According to r2SCAN, a NaGeIO6(0001) slab in P312 has a VBM depth below vacuum of 6.57 eV. According to r2SCAN, a Sn6SiO8(10-10) slab in P63mc has a VBM depth below vacuum of 5.21 eV. According to r2SCAN, the (311) surface of spinel CdAl2O4 in Fd-3m has a VBM depth below vacuum of 5.92 eV. At the r2SCAN+D4 level, the (0001) surface of Y2SiCl2 in R-3m shows a VBM depth below vacuum of 4.44 eV. According to r2SCAN, a NbInBa4O8(010) slab in Cmmm has a VBM depth below vacuum of 3.65 eV. At the r2SCAN+rVV10 level, the (010) surface of BaTh2S5 in P21/c shows a VBM depth below vacuum of 6.04 eV. At the r2SCAN level, a CdCu2O4(211) slab in I41/a shows a VBM depth below vacuum of 6.16 eV. At the r2SCAN level, a SnS2O6F2(100) slab in P21/c shows a VBM depth below vacuum of 7.08 eV. According to r2SCAN, the (001) surface of NaSH in P21/m has a VBM depth below vacuum of 5.12 eV. According to r2SCAN, a PtSr2As2(011) slab in Immm has a VBM depth below vacuum of 2.88 eV. According to r2SCAN+rVV10, a ZnHg4Te5(11-20) slab in R3m has a VBM depth below vacuum of 5.12 eV. According to r2SCAN, the (110) surface of HgCd2Te3 in Cmc21 has a VBM depth below vacuum of 5.47 eV.